wet-etch step in which aqueous H2O2 breaks the In-O bond of the In2O3 cluster model In(OH)F(H2O)-OIn(OH)2(H2O) while keeping its own O-O bond, 3 extra explicit H2O, [etchant] = 1 M, incoming ligand coordinates to the metal first by ωB97M-V/SMD//B3LYP-D4 (remark: this method missed its lab check; the change with temperature is unreliable; the metal has fewer neighbors than in many solids, so may react far more easily than its film; the metal may hold too few waters; ωB97M-V's barriers on metals are below measured ones; forms with a further bridge, which can be much lower, were left out) => ΔG‡ at 80 °C (maximum rise in G from the reactants or any prior on- or off-path minimum) 49.9 kJ mol⁻¹, log10 of the reaction rate per bond in 1/s from the Eyring equation at 80 °C with 1 M etchant 5.5
the aqueous cleavage of the Si-N bond of Si(OH)3-N(CH3)SiH3 (a cluster model of SiCN) by HF with H3O⁺, 3 further explicit waters, etchant at 1 mol/L, its parts already together, associative path by ωB97M-V/SMD//B3LYP-D4 (remark: this method missed its lab check; the change with temperature is unreliable; ωB97M-V's Si-N barriers are far below those from measured etch rates) => largest free energy barrier at 80 °C measured from the reactants or any preceding minimum 22.3 kJ mol⁻¹, log10 of the pseudo-first-order Eyring rate constant per bond in s⁻¹ at 80 °C and 1 mol/L preassociated etchant 9.6
reaction of H3PO4 with Si(OH)F2–OSiH3 (model compound for SiO2) that cleaves the Si–O linkage in aqueous solution, 6 additional explicit water molecules, 1 M etchant, associative mechanism by ωB97M-V/SMD//B3LYP-D4 (remark: this method missed its lab check; the change with temperature is unreliable) => largest free energy barrier at 80 °C measured from the reactants or any preceding minimum 68.8 kJ mol⁻¹, log10 of the reaction rate per bond in 1/s from the Eyring equation at 80 °C with 1 M etchant 2.7, largest free energy barrier at 160 °C measured from the reactants or any preceding minimum 85.4 kJ mol⁻¹, log10 of the reaction rate per bond in 1/s from the Eyring equation at 160 °C with 1 M etchant 2.7
acidic In–P hydrolysis (cluster: In(OH)2(H2O)-PH2, model for: InP, etchant: aq. H3O⁺), with 4 extra water molecules treated explicitly, 1 mol L⁻¹ etchant, via hydrolysis by ωB97M-V/SMD//B3LYP-D4 (remark: this method missed its lab check; the change with temperature is unreliable; the metal has fewer neighbors than in many solids, so may react far more easily than its film; the metal may hold too few waters; ωB97M-V's barriers on metals are below measured ones) => largest free energy barrier at 80 °C measured from the reactants or any preceding minimum 96.8 kJ mol⁻¹, log10 of the reaction rate per bond in 1/s from the Eyring equation at 80 °C with 1 M etchant -1.4, largest free energy barrier at 160 °C measured from the reactants or any preceding minimum 98.0 kJ mol⁻¹, log10 of the reaction rate per bond in 1/s from the Eyring equation at 160 °C with 1 M etchant 1.1
aqueous cleavage of the Ge-Ge bond of GeH3-GeH3 (a cluster model of germanium) by OH⁻ with N(CH3)4⁺, 3 extra explicit H2O, [preassociated etchant] = 1 M, direct route, no adduct by ωB97M-V/SMD//B3LYP-D4 (remark: this method missed its lab check; the change with temperature is unreliable; a structure keeps a stray imaginary mode; ωB97M-V's barriers for Ge and SiGe are far above those from measured etch rates) => largest free energy barrier at 80 °C measured from the reactants or any preceding minimum 109.2 kJ mol⁻¹, log10 of the pseudo-first-order Eyring rate constant per bond in s⁻¹ at 80 °C and 1 mol/L preassociated etchant -3.3
Si-Si bond cleavage in Si(SiH3)(OH)2-SiH3 (a cluster model of silicon) by HF in aqueous solution, 2 additional explicit water molecules, 1 M etchant, associative mechanism by ωB97M-V/SMD//B3LYP-D4 (remark: this method missed its lab check; the change with temperature is unreliable) => largest free energy barrier at 80 °C measured from the reactants or any preceding minimum 88.9 kJ mol⁻¹, log10 of the reaction rate per bond in 1/s from the Eyring equation at 80 °C with 1 M etchant -0.3
Si–Si cleavage step in silicon wet etching by aqueous OH⁻ with N(CH3)4⁺ (cluster model SiH(SiH3)F-SiH3), associative route in 1 M pre-associated etchant with 3 extra explicit solvent waters by ωB97M-V/SMD//B3LYP-D4 (remark: this method missed its lab check; the change with temperature is unreliable) => largest free energy barrier at 80 °C measured from the reactants or any preceding minimum 39.0 kJ mol⁻¹, log10 of the pseudo-first-order Eyring rate constant per bond in s⁻¹ at 80 °C and 1 mol/L preassociated etchant 7.1
oxidative attack of aqueous ClO⁻ on the Si–Ge bond of the SiH3–GeH3 cluster model of SiGe, +3 explicit H2O, 1 M etchant, 1-step oxidation by ωB97M-V/SMD//B3LYP-D4 (remark: this method missed its lab check; the change with temperature is unreliable; only the oxidant's O transfer was searched, and its Cl transfer may be much faster; ωB97M-V's barriers for Ge and SiGe are far above those from measured etch rates) => largest free energy barrier at 80 °C measured from the reactants or any preceding minimum 71.9 kJ mol⁻¹, log10 of the reaction rate per bond in 1/s from the Eyring equation at 80 °C with 1 M etchant 2.2
the aqueous oxidation of the Zn-Te bond of Zn(OH)(H2O)2-TeH (a cluster model of ZnTe) by Br2, 3 further explicit waters, etchant at 1 mol/L, multistep oxidation by ωB97M-V/SMD//B3LYP-D4 (remark: this method missed its lab check; the change with temperature is unreliable; the metal has fewer neighbors than in many solids, so may react far more easily than its film; the metal may hold too few waters; ωB97M-V's barriers on metals are below measured ones) => largest free energy barrier at 80 °C measured from the reactants or any preceding minimum 28.8 kJ mol⁻¹, log10 of the reaction rate per bond in 1/s from the Eyring equation at 80 °C with 1 M etchant 8.6
aqueous hydrolysis of the Si-O bond of the silicon cluster model SiH2(SiH3)-OH, associative route in pure H₂O, 3 explicit waters in addition to the reactants by ωB97M-V/SMD//B3LYP-D4 (remark: this method missed its lab check; the change with temperature is unreliable) => largest free energy barrier at 80 °C measured from the reactants or any preceding minimum 105.1 kJ mol⁻¹, log10 of the reaction rate per bond in 1/s from the Eyring equation for pure water at 80 °C -2.7, largest free energy barrier at 160 °C measured from the reactants or any preceding minimum 119.0 kJ mol⁻¹, log10 of the reaction rate per bond in 1/s from the Eyring equation for pure water at 160 °C -1.4
acid hydrolysis of the Si–Si bond in the silicon cluster model Si(SiH3)2F-SiH3 by H3O⁺ in aqueous solution, 3 additional explicit water molecules, 1 M etchant, associative mechanism by ωB97M-V/SMD//B3LYP-D4 (remark: this method missed its lab check; the change with temperature is unreliable; probably too high, as the hydronium must stay beside the bond) => largest free energy barrier at 80 °C measured from the reactants or any preceding minimum 178.4 kJ mol⁻¹, log10 of the reaction rate per bond in 1/s from the Eyring equation at 80 °C with 1 M etchant -13.5, largest free energy barrier at 160 °C measured from the reactants or any preceding minimum 195.7 kJ mol⁻¹, log10 of the reaction rate per bond in 1/s from the Eyring equation at 160 °C with 1 M etchant -10.6
NH3-assisted aqueous hydrolysis of the Si-Si bond of SiH(OH)-Si on a cage edge, in a ten-atom silicon cluster model capped with H mimicking a (100) face, adduct-free direct pathway, 1 M etchant, 3 added explicit waters by ωB97M-V/SMD//B3LYP-D4 (remark: this method missed its lab check; the change with temperature is unreliable) => largest free energy barrier at 80 °C measured from the reactants or any preceding minimum 58.4 kJ mol⁻¹, log10 of the reaction rate per bond in 1/s from the Eyring equation at 80 °C with 1 M etchant 4.2